Task: estimate the PBE result for Zn5CdS5Se (#156) (-0.8% isotropic strain within the (10-10) plane).
Answer: computed smallest direct gap 1.212 eV

Task: estimate the PBE result for ordered Al0.5Ga1.5O3 (#146) (+1.5% isotropic strain within the (0001) plane).
Answer: strain normal to the (0001) plane -0.945 %

Q: What does PBE+D3(BJ) give for AlB3N3P (#25)?
A: The hole mass (harmonic mean over directions) is 0.792 m_e.

Task: estimate the PBE result for ordered Ge1.5Si1.5N4 (#5) (+1.2% [100] uniaxial strain).
Answer: mean electron effective mass 0.34 electron masses

Q: What does HSE06@PBE give for ordered In0.75Ga0.25Se (#156) (-2.4% [1-100] uniaxial strain)?
A: The computed smallest direct gap is 1.111 eV.

Q: What does PBEsol give for VTi3Si3Ge (#6)?
A: The lattice constant a is 4.290 Å, the lattice constant b is 3.532 Å, the lattice constant c is 7.482 Å, the density is 5.155 g/cm³, the mean distance to the nearest neighbour is 2.548 Å and the β of the conventional cell is 92.91 °.

Q: What does PBE give for BaRbFe4As4 (Cmmm) (spins ferromagnetic)?
A: The lattice constant a is 5.449 Å, the lattice constant b is 13.56 Å, the lattice constant c is 5.450 Å, the density is 6.153 g/cm³ and the mean distance to the nearest neighbour is 2.547 Å.

Task: estimate the PBEsol result for tetragonal PbTiO3 (P4mm).
Answer: computed smallest direct gap 2.789 eV

Task: estimate the WC result for bct Sn (I4/mmm) (started as I4/mmm) (remark: doubtful).
Answer: mean Fermi velocity 14.79 10⁵ m/s

Q: What does LDA give for Al2YScO6 (#123) (P = 20 GPa)?
A: The computed smallest direct gap is 2.581 eV.

Task: estimate the PET-MAD-S 1.6+D3(BJ) (machine-learned potential) result for Sn3TiS6Se2 (#8).
Answer: lowest optical phonon at the zone centre (negative if imaginary) 55.00 cm⁻¹

Task: estimate the PBE result for Pt3Ru5 (#25) (-1% [100] uniaxial strain).
Answer: lattice constant a 2.727 Å, lattice constant b 4.399 Å, lattice constant c 9.610 Å, density 15.71 g/cm³, mean distance to the nearest neighbour 2.692 Å and shortest distance from Pt to its first shell of neighbours 2.692 Å

Task: estimate the PBE result for SnIn2Cu2Sb (#115).
Answer: density of states within about 0.2 eV of the Fermi level 0.319 states/eV per atom

Q: What does PBE give for Pb4SSeTe2 (#25) (+1.6% isotropic strain within the (010) plane)?
A: The computed smallest direct gap is 0.494 eV.

Q: What does PBEsol give for Nb3AsP2 (#9) (remark: without LO-TO splitting)?
A: The highest zone-center phonon frequency is 399 cm⁻¹.

Task: estimate the r2SCAN result for a 2D sheet of H2MnO2 (-1% equibiaxial in-plane strain).
Answer: lowest optical phonon at the zone centre (negative if imaginary) 228.3 cm⁻¹